First-principles data

MoSeTe on MoSe2 / HSE06 with r2SCAN's spin-orbit shift / calculated band gap of the bottom layer: 1.79 eV / calculated band gap of the top layer: 1.59 eV